When Mg2Zn2SiN4 in Cmcm, orthorhombic is calculated with r2SCAN, the theoretical density is 4.46 g/cm^3, the decomposition energy ΔE_d (compound minus competing phases) is 95 meV per atom and the cohesive energy of the solid is 4.07 eV per atom. When TlGeSe3 in P21/c is calculated with r2SCAN, the theoretical density is 5.54 g/cm^3, the decomposition energy ΔE_d (compound minus competing phases) is 24 meV per atom and the cohesive energy of the solid is 3.07 eV per atom. When LaRhAl4Si2 in R-3m is calculated with r2SCAN, the theoretical density is 4.26 g/cm^3, the decomposition energy ΔE_d (compound minus competing phases) is 70 meV per atom, the cohesive energy of the solid is 4.75 eV per atom and the electronic DOS g(E_F) is 0.28 per eV per atom. We ran r2SCAN on Mo3Mn in Pm-3n, cubic and found that its theoretical density is 9.48 g/cm^3, its decomposition energy ΔE_d (compound minus competing phases) is 64 meV per atom, its cohesive energy of the solid is 4.97 eV per atom and its electronic DOS g(E_F) is 0.80 per eV per atom.